transition-state theory on RPBE//r²SCAN+rVV10 gives the etch step (*O)3SiBr + HF(g) → (*O)3SiF + HBr(g) (HF replacing Br) on α-cristobalite SiO2(101) surface with 4.9 single silanols/nm² (simulation cell of 1.63 nm²) (remark: r2SCAN+rVV10 missed its lab check on barriers) a log10 of the rate constant in s⁻¹ for reaction from the adsorbed state at 25 °C of -14.2, a log10 of the rate constant in s⁻¹ for reaction from the adsorbed state at 250 °C of -2.8 and a log10 of the rate constant in s⁻¹ for reaction from the adsorbed state at 600 °C of 3.3.